First-principles data

Task: estimate the DFT-r2SCAN result for neutral Vac_K in TiKS2 [R3m, rhombohedral] (supercell of 28 atoms).
Answer: average DOS within approximately ±0.4 eV of the Fermi level 0.660 states/eV per atom

Q: What does DFT-r2SCAN give for Cu6InO8 [Fm-3m]?
A: The average DOS within approximately ±0.4 eV of the Fermi level is 0.431 states/eV per atom.

Task: estimate the DFT-PBEsol result for Cu3Pd5 [Cmmm, orthorhombic].
Answer: average DOS within approximately ±0.4 eV of the Fermi level 0.928 states/eV per atom

Task: estimate the DFT-PBEsol result for Au substituting for Pd in Ba4PdAg3 [Pmm2] (1 in 4).
Answer: average DOS within approximately ±0.4 eV of the Fermi level 0.702 states/eV per atom

Task: estimate the DFT-HSE06 result for Ni3Fe2Mn [P4/mmm, tetragonal].
Answer: average DOS within approximately ±0.4 eV of the Fermi level 0.412 states/eV per atom, spin polarization near the Fermi level -50.25 % and largest atomic spin magnetic moment 3.780 μB

Task: estimate the SCAN+rVV10 result for EuKSiS4 [P21/m, monoclinic].
Answer: average DOS within approximately ±0.4 eV of the Fermi level 0.639 states/eV per atom, spin polarization near the Fermi level 79.05 % and largest atomic spin magnetic moment 6.331 μB

Task: estimate the DFT-PBEsol result for neutral Vac_Au (next to 1 Au and 7 In) in In4Au3 [C2/m, monoclinic] (supercell of 28 atoms).
Answer: average DOS within approximately ±0.4 eV of the Fermi level 0.397 states/eV per atom

Q: What does DFT-PBEsol give for neutral Cr_W in WTiCrN3 [P3m1, trigonal] (supercell of 24 atoms)?
A: The average DOS within approximately ±0.4 eV of the Fermi level is 0.530 states/eV per atom, the spin polarization near the Fermi level is 3.32 %, the total magnetic moment per cell is 0.396 μB and the largest atomic spin magnetic moment is 0.143 μB.

Task: estimate the DFT-r2SCAN result for Cu4AuAg3Pt6 [P1, triclinic].
Answer: average DOS within approximately ±0.4 eV of the Fermi level 0.540 states/eV per atom and mixing enthalpy with respect to C2/m Pt3Ag2Cu2 and C2/m Pt3Au2Cu2 -2.434 meV/atom

Task: estimate the DFT-PBEsol result for Ga_Fe in NiCo2Fe [P4/mmm, tetragonal] (substituted fraction x = 1/8).
Answer: average DOS within approximately ±0.4 eV of the Fermi level 1.052 states/eV per atom, spin polarization near the Fermi level -40.89 %, total magnetic moment per cell 46.8 μB and largest atomic spin magnetic moment 2.574 μB

Q: What does DFT-HSE06 give for GaIrBa2 [R3m, rhombohedral]?
A: The average DOS within approximately ±0.4 eV of the Fermi level is 0.768 states/eV per atom.

Task: estimate the vdW-DF-C09 result for As substituting for C (site 1 of 3) in SnSi5C3Ge3 [Pmm2] (1 in 12).
Answer: average DOS within approximately ±0.4 eV of the Fermi level 0.106 states/eV per atom

Task: estimate the DFT-r2SCAN result for Se substituting for In in InBi [P4/nmm] (1 in 16) (remark: doubtful: it relaxed to a cell whose proportions differ from the given one's by over 8%).
Answer: average DOS within approximately ±0.4 eV of the Fermi level 0.328 states/eV per atom

Q: What does DFT-r2SCAN give for neutral Vac_Ta (site 1 of 2) in TaSi2C3 [Cm, monoclinic] (supercell of 36 atoms)?
A: The average DOS within approximately ±0.4 eV of the Fermi level is 0.178 states/eV per atom.

Q: What does r²SCAN+rVV10 give for In2Ag7Au3 [P3m1, trigonal]?
A: The average DOS within approximately ±0.4 eV of the Fermi level is 0.305 states/eV per atom.

Task: estimate the DFT (LDA) result for C substituting for N in Zr5Al3N [P63/mcm] (1 in 4).
Answer: average DOS within approximately ±0.4 eV of the Fermi level 0.737 states/eV per atom

Q: What does DFT-PBEsol give for CoPd4Pt4 [Cm]?
A: The average DOS within approximately ±0.4 eV of the Fermi level is 1.349 states/eV per atom, the spin polarization near the Fermi level is -29.26 % and the largest atomic spin magnetic moment is 2.121 μB.

Q: What does r²SCAN+rVV10 give for Fe_Pt in ZnAgAuPt [P4mm, tetragonal] (substituted fraction x = 1/8)?
A: The average DOS within approximately ±0.4 eV of the Fermi level is 0.293 states/eV per atom, the spin polarization near the Fermi level is -9.80 %, the total magnetic moment per cell is 3.242 μB and the largest atomic spin magnetic moment is 3.203 μB.

Task: estimate the DFT-r2SCAN result for P_C (site 2 of 8) in Ti3Ta5C8 [R3m, rhombohedral] (x_P = 4.17%).
Answer: average DOS within approximately ±0.4 eV of the Fermi level 0.286 states/eV per atom

Task: estimate the r²SCAN+SOC result for Sn5Ge7 [Cm, monoclinic].
Answer: average DOS within approximately ±0.4 eV of the Fermi level 0.070 states/eV per atom

Task: estimate the DFT-r2SCAN result for Pt3PdNi2Si6 [Pmm2].
Answer: average DOS within approximately ±0.4 eV of the Fermi level 0.251 states/eV per atom, polycrystalline shear modulus in the Voigt-Reuss-Hill approximation 75.59 GPa, E_VRH 199.2 GPa, Hill-averaged Poisson ratio 0.318, polycrystalline longitudinal elastic wave velocity v_l 5.317 km s⁻¹ and polycrystalline transverse sound velocity 2.747 km s⁻¹

Q: What does DFT-r2SCAN give for Ti5TaCo6 [Cmmm]?
A: The average DOS within approximately ±0.4 eV of the Fermi level is 0.675 states/eV per atom, the spin polarization near the Fermi level is 68.92 % and the largest atomic spin magnetic moment is 1.433 μB.

Task: estimate the WC result for Cu5Pt7 [P4mm, tetragonal].
Answer: average DOS within approximately ±0.4 eV of the Fermi level 1.002 states/eV per atom

Q: What does DFT-HSE06 give for Ni3Pt3Ti2 [Pmmm, orthorhombic]?
A: The average DOS within approximately ±0.4 eV of the Fermi level is 0.285 states/eV per atom.